- (101)-oriented alpha-cristobalite SiO2 with 4.9 Q3 Si-OH surface sites per nm², band of the symmetric C-H stretch of CH2 bonded to two C (mixed with the C-H stretch of CH bonded to two C and Ir; the higher in wavenumber of 2 such; 2 modes per cell) at the reacting site after the step O-H* + Ir(EtCp)(cod) → O-Ir(cod)* + EtCpH (cod = 1,5-cyclooctadiene), 1.6 nm² per periodic cell: DFT (PBEsol) (remark: another conformer than in r2SCAN+rVV10; the product may have lower forms) average bond length for the stretching mode 1.104 Å